crystal  symmetry  system  functional  remark  volume [Å^3/atom]
BiNa2KBr6  R3  (0001) in-plane biaxial strain of +1.6%  HSE06  -  35.3
AcLi2NaP2  P-3m1  -  SCAN+rVV10  doubtful: the cell isn't fully relaxed  20.0